DFT results

## amorphous In-Ga-Zn oxide (In:Ga:Zn = 1:4:1), O atom (bonded to 1 In and 2 Ga; 2.96 Å from the defect) at interstitial H (charge +1; as a hydroxyl; nearest metals Ga at 2.2 Å, Zn at 2.4 Å, Ga at 2.7 Å, In at 2.8 Å and In at 2.9 Å)
r²SCAN results
remark: not checked against measurements; a learned potential made the glass; without the cell's charged background, about 0.2 eV higher per unit of positive charge; with the core hole its sign may differ
initial-state O 1s core-level shift (CLS) from the mean O binding energy in the defect-free film: 0.22 eV
initial-state contribution to the O 1s binding energy shift, referenced to the same atom with no defect present: 0.19 eV

## amorphous InGaO_x (In/Ga = 2/1), O atom (bonded to 2 In and 1 Ga; 1.61 Å from the defect) at an O vacancy (charge +2; the missing O was bonded to 3 In; nearest metals In at 1.8 Å, In at 2.1 Å, In at 2.5 Å, In at 3.3 Å and Ga at 3.3 Å)
r²SCAN results
remark: not checked against measurements; a learned potential made the glass; includes a lasting rearrangement of the glass; without the cell's charged background, about 0.2 eV higher per unit of positive charge; with the core hole its sign may differ
initial-state O 1s core-level shift (CLS) from the mean O binding energy in the defect-free film: -0.13 eV
initial-state contribution to the O 1s binding energy shift, referenced to the same atom with no defect present: 0.36 eV

## amorphous In-Zn oxide (In:Zn = 2:1), O atom (bonded to 3 In; 3.84 Å from the defect) at interstitial H (charge -1; as H on metal; nearest metals Zn at 1.7 Å, In at 1.9 Å, In at 2.7 Å, In at 3.1 Å and In at 3.2 Å)
r²SCAN results
remark: not checked against measurements; a learned potential made the glass; usually not the lowest form at this charge; without the cell's charged background, about 0.2 eV higher per unit of positive charge; with the core hole its sign may differ
initial-state O 1s core-level shift (CLS) from the mean O binding energy in the defect-free film: -0.08 eV
initial-state contribution to the O 1s binding energy shift, referenced to the same atom with no defect present: 0.19 eV

## amorphous mixed oxide of indium, gallium and zinc in the atomic proportions 3:2:1, O atom (neighbours Ga at 1.81 Å (which has 4 O), Ga at 1.88 Å (5 O), In at 2.10 Å (6 O); 3.45 Å from the defect) at an O vacancy holding one H (charge +1; as H on metal; the missing O was bonded to 3 In and 1 Ga; nearest metals In at 2.1 Å, In at 2.3 Å, In at 2.3 Å, Ga at 2.4 Å and Ga at 3.7 Å)
r²SCAN results
remark: not checked against measurements; a learned potential made the glass; without the cell's charged background, about 0.2 eV higher per unit of positive charge; with the core hole its sign may differ
initial-state O 1s core-level shift (CLS) from the mean O binding energy in the defect-free film: -1.05 eV
initial-state contribution to the O 1s binding energy shift, referenced to the same atom with no defect present: -0.46 eV

## amorphous phase of InGaZnO₄ (3 K/ps quench), O atom (bonded to 1 In, 1 Ga and 2 Zn; 3.13 Å from the defect) at an O vacancy (charge 0; the missing O was bonded to 2 In and 1 Ga; nearest metals In at 1.4 Å, In at 2.3 Å, Ga at 2.4 Å, In at 3.1 Å and Zn at 3.2 Å)
r²SCAN results
remark: not checked against measurements; a learned potential made the glass; with the core hole its sign may differ
initial-state O 1s core-level shift (CLS) from the mean O binding energy in the defect-free film: -0.03 eV
initial-state contribution to the O 1s binding energy shift, referenced to the same atom with no defect present: 0.09 eV

## amorphous GaZnO_x (Ga/Zn = 1/5), O atom (bonded to 4 Zn; 3.17 Å from the defect) at an O vacancy (charge +2; the missing O was bonded to 1 Ga and 2 Zn; nearest metals Ga at 1.8 Å, Zn at 2.1 Å, Zn at 2.5 Å, Zn at 3.2 Å and Zn at 3.6 Å)
r²SCAN results
remark: not checked against measurements; a learned potential made the glass; without the cell's charged background, about 0.2 eV higher per unit of positive charge; with the core hole its sign may differ
initial-state O 1s core-level shift (CLS) from the mean O binding energy in the defect-free film: 0.10 eV
initial-state contribution to the O 1s binding energy shift, referenced to the same atom with no defect present: 0.24 eV

## amorphous mixed oxide of indium, gallium and zinc in the atomic proportions 1:1:2, O atom (bonded to 2 In and 1 Ga; 2.92 Å from the defect) at interstitial H (charge +1; as a hydroxyl; nearest metals Ga at 2.4 Å, Zn at 2.5 Å, Ga at 2.7 Å, Zn at 2.8 Å and In at 2.9 Å)
r²SCAN results
remark: not checked against measurements; a learned potential made the glass; without the cell's charged background, about 0.2 eV higher per unit of positive charge; with the core hole its sign may differ
initial-state O 1s core-level shift (CLS) from the mean O binding energy in the defect-free film: 0.36 eV
initial-state contribution to the O 1s binding energy shift, referenced to the same atom with no defect present: 0.24 eV

## amorphous InZnO_x (In/Zn = 5/1), O atom (bonded to 3 In and 1 Zn; 3.69 Å from the defect) at interstitial H (charge +1; as a hydroxyl; nearest metals Zn at 2.4 Å, In at 2.6 Å, In at 2.7 Å, In at 3.0 Å and In at 3.1 Å)
r²SCAN results
remark: not checked against measurements; a learned potential made the glass; without the cell's charged background, about 0.2 eV higher per unit of positive charge; with the core hole its sign may differ
initial-state O 1s core-level shift (CLS) from the mean O binding energy in the defect-free film: -0.02 eV
initial-state contribution to the O 1s binding energy shift, referenced to the same atom with no defect present: 0.14 eV